Simulation summary

formula	case	method	remark	result
H-capped Si(111) surface, one H per top-layer Si atom	reaction Si-H* + Hf(NEtMe)4 → Si-Hf(NEtMe)3* + HNEtMe (ligand exchange on a hydrogen-ended surface), lateral cell area of 1.15 nm²	rev-vdW-DF2//r²SCAN+rVV10	not checked against measurements	adsorption energy before reaction (negative if bound) -0.72 eV; reaction energy (from the separated reactants to the separated products) 0.02 eV; reaction energy (from the separated reactants to the separated products, at the best site found) -0.32 eV; reaction energy (from the separated reactants to the adsorbed products, before desorption) -0.25 eV; desorption energy of the gaseous product 0.28 eV
amorphous SiO2 with 4.1 OH per nm²	etch step (*O)3SiF + HCl(g) → (*O)2SiClF + *OH (HCl breaking the Si-O back bond), at a site where one Si atom starts bonded to F at 1.59, O at 1.60, O at 1.63, O at 1.63 Å, 1.45 nm² cell	rev-vdW-DF2//r²SCAN+rVV10	not checked against measurements; one patch of a glass that a learned potential made; one site of one small amorphous model; the reference surface relaxed to a lower form; the surface is metastable, as it has a lower form	adsorption energy before reaction (negative if bound) -0.42 eV; reaction energy (from the separated reactants to the product) -0.46 eV; reaction energy (from the separated reactants to the product, at the best site found) -1.02 eV
Ge(111):F (1 F per top Ge)	etch step (*Ge)3GeF + HF(g) → (*Ge)2GeF2 + *GeH (HF breaking the Ge-Ge back bond), 1.25 nm² slab model	RPBE//r²SCAN+rVV10	not checked against measurements; a structure isn't fully relaxed	adsorption energy before reaction (negative if bound) 0.13 eV; reaction energy (from the separated reactants to the product) 1.01 eV
(OH + H)/Si0.5Ge0.5(100) (one Si–OH and one Ge–H per dimer, alternate sides of the row)	etch step (*Ge)(*GeH)(*Si)Si(OH) + HBr(g) → (*GeH)(*Si)SiBr(OH) + *GeH (HBr breaking the Si-Ge back bond), reacting Si initially bonded to O (1.66 Å), Si (2.36 Å), Ge (2.39 Å) and Ge (2.47 Å), breaking the 2.39 Å bond, cell area 1.22 nm²	HSE06-D3(BJ)//r²SCAN+rVV10 with a ωB97M-V cluster correction	not checked against measurements; one random arrangement of the alloy	adsorption energy before reaction (negative if bound) -0.43 eV